Hg5At2 (C2/m) by r2SCAN+rVV10 shifted to the HSE06 gap => n_∞ 3.78, ε_inf 14.3, RI at 589 nm 4.37, zero-frequency electronic birefringence Δn(0) 0.862, optical anisotropy Δn (589 nm) 1.390, photon energy hν at the 1 per micron onset of direct absorption 1.12 eV